According to TASK, cubic TaRuAs (F4̄3m, cubic) has an electron effective mass of 0.32 m₀.
According to LDA, tetragonal Na₂TeO₄ (I4̄2m, tetragonal) has an electron effective mass of 0.60 m₀.
According to r2SCAN+rVV10, tetragonal LaCdAsO (P4/nmm, tetragonal) has an electron effective mass of 0.27 m₀.
At the r2SCAN+D3(BJ) level, monoclinic Be₂F₃I (Cm, monoclinic) shows an electron effective mass of 0.48 m₀.
At the r²SCAN level, hexagonal CsNaSe (P6̄m2, hexagonal) shows an electron effective mass of 0.29 m₀.
At the r²SCAN level, SrVO2 (C2/m) (remark: doubtful) shows an electron effective mass of 0.87 m₀.
At the PBEsol level, tetragonal KIn₄I₅ (I4/m, tetragonal) shows an electron effective mass of 0.33 m₀.
At the PBEsol level, rhombohedral Al₄BAs₃P₂ (R3m, rhombohedral) shows an electron effective mass of 0.13 m₀.
At the LAK level, rhombohedral BaSrAsBr (R3m, rhombohedral) (remark: doubtful) shows an electron effective mass of 0.31 m₀.
According to PBEsol, tetragonal ScNbO₄ (I4₁/a, tetragonal) has an electron effective mass of 1.77 m₀.
According to LDA, rhombohedral BaSrAsI (R3m, rhombohedral) has an electron effective mass of 0.39 m₀.
At the TASK level, monoclinic Sr₂Sb₂O₂S₃ (C2/m, monoclinic) shows an electron effective mass of 0.43 m₀.
According to r²SCAN, monoclinic Na₂Li₂ZrO₄ (C2/m, monoclinic) has an electron effective mass of 0.65 m₀.
According to r²SCAN, RbAgBr2 (P4/nmm) has an electron effective mass of 0.30 m₀.
At the PBEsol level, tetragonal LaTeO (I4/mmm, tetragonal) (remark: doubtful: the gap is so narrow that the bands may be inverted) shows an electron effective mass of 0.31 m₀.
At the rev-vdW-DF2 level, orthorhombic AuNCO (Cmcm, orthorhombic) shows an electron effective mass of 0.79 m₀.